Calculated properties

compound, space group, case, theory, remark, result
sylvanite AuAgTe4, -, -, optB88-vdW, -, computed E_gap (HOMO-LUMO) 0.000 eV
Al4 As4 In1 Sb1, No. 160, "(11-20) facet, 8.3 Å film", SG4, -, conduction band minimum below the vacuum level 4.1 eV
Al1 Bi2 Ga1 O8, No. 71, -, r2SCAN meta-GGA, -, D_calc 7.735 g/cm³; average nearest-neighbour interatomic distance 1.960 Å; a 6.393 Å; b lattice parameter 6.513 Å; length of lattice vector c 6.627 Å; average distance from Ga to its 6 nearest neighbors 2.000 Å
Ti2Al, I4/mmm, "Cd substituting for Al, 1 in 9", HSE06 hybrid DFT, -, average DOS within approximately ±0.4 eV of the Fermi level 0.469 states/eV per atom
RbAg3Te2, P-3m1, "neutral Te vacancy, 36-atom cell", DFT-LDA, -, computed largest energy gap near the Fermi level 1.673 eV; computed E_gap (HOMO-LUMO) 1.673 eV
Nb2 Ru3 Ti1, No. 123, "(110) facet, 6.4 Å film", r2SCAN meta-GGA, -, surface energy γ 2.4 J/m2
Ir3 Pt1 Rh3, No. 148, "(10-11) facet, 11.2 Å film", GGA-PBEsol, -, average DOS within approximately ±0.2 eV of the Fermi level 1.299 states/eV per atom
B2 Ru1 Ti2, No. 127, -, mBEEF, doubtful: it includes the strain energy of another functional's geometry, E_f -0.9 eV per atom
I3 Mn1 Rb1, No. 194, -, HSE06 hybrid DFT, -, computed largest energy gap near the Fermi level 3.801 eV; computed E_gap (HOMO-LUMO) 3.801 eV; largest atomic spin magnetic moment 4.522 Bohr magnetons
Mn3 Sb2, No. 166, -, SevenNet-l3i5 (machine-learned potential), -, E_f -0.1 eV per atom
Br3 K1, No. 166, "(11-20) facet, 10.6 Å film", DFT-LDA, -, conduction band minimum below the vacuum level 4.5 eV
Zr2MoCu, Fm-3m, "neutral H interstitial, 32-atom cell, from the pure elements", PET-MAD-S 1.6 (machine-learned potential), -, formation energy -0.2 eV